When randomly placed Mg atoms on Ru sites in RuAl (Pm-3m) (6.1 per 100 lattice sites, or 12% of the Ru sites) is calculated with r²SCAN on PBEsol geometries, the DOS at E_F is 0.55 states/(eV atom).